We ran MACE-MPA-0 (machine-learned potential) on LaZnN [P4$_{2}$/mmc] and found that its lowest optical phonon at the zone centre (negative if imaginary) is -128.7 cm⁻¹.